Simulation summary

Ga2S2Se [Cc, #9] | r2SCAN | lowest zone-center optical phonon frequency (negative if imaginary) 65.27 1/cm
Ba3NP [P63/mmc] | PBEsol | directionally averaged hole effective mass (harmonic mean) 0.277 m0
Sn2P2Te5 [P-3m1, #164] | r²SCAN+rVV10 | volume 28 Å3/atom
TiSi4C5 [R3m, #160] | LDA (remark: doubtful: it includes the strain energy of another functional's geometry) | E_form -0.2 eV atom⁻¹
Pt2KCs3H4 [P-4m2, #115] | DD-r²SCANH | calculated minimum direct energy gap 3.777 eV
Ga2Ir2Gd [I4/mmm, #139], uniaxially strained by +1% along [001] | PBEsol+SOC | magnetic moment per atom 1.4 μB per atom
Ga5PBi3Sb [Imm2, #44] | r2SCAN | lowest zone-center optical phonon frequency (negative if imaginary) 32.70 1/cm
Hf2ZrPt3Ni3Zn3 [Imm2] | SG4 (remark: doubtful: the cell and its end members may not have kept one structure) | ΔH_mix relative to HfPtNiZn (F-43m) and ZrPtNiZn (F-43m) -0.050 meV/atom